Computed values

Calculations on the 180° (010) wall between ferroelectric domains of Pca21 orthorhombic ZrO2 (with the tetragonal pattern kept and the polar layers in register) with r2SCAN+rVV10 yield an average bond length of Zr in the domain interior of 2.160 Å, an avg. Zr bond length, DW region of 2.178 Å and a ⟨d(Zr)⟩, saddle point of wall motion of 2.165 Å.